DFT results

When cubic HfSeTe [F-43m, #216] is calculated with HSE06, the calculated VBM–CBM gap is 0.31 eV.

When the (110) face of tetragonal FeCo2Ni intermetallic [P4mm, #99] (5.2 Å thick film) is calculated with PBEsol+DMFT, the calculated VBM–CBM gap is 0.00 eV.

We ran HSEsol on Ti2ZrMoSe8 [C2/m] and found that its calculated VBM–CBM gap is 0.00 eV.

We ran LDA on the (010) surface of CaSn2Se3 [C2/m] (19.0 Å film) and found that its calculated VBM–CBM gap is 0.31 eV.

We ran HSE06 on cuprite Cu2O and found that its calculated VBM–CBM gap is 2.08 eV. In the lab, it shows a band gap of 2.17 eV (300 K, direct).

When the (100) face of triclinic Au5BiS4 (gold bismuth sulfide) [P-1, #2] (8.1 Å thick film) is calculated with PBEsol, the calculated VBM–CBM gap is 0.85 eV.

When an ultrathin sheet of orthorhombic WSeTe [Pmmn, #59] (2 layers thick) is calculated with r²SCAN-L, the calculated VBM–CBM gap is 1.15 eV.

When tetragonal HfZr3W4Ag4 intermetallic [I4mm, #107] is calculated with HSE06, the calculated VBM–CBM gap is 0.00 eV.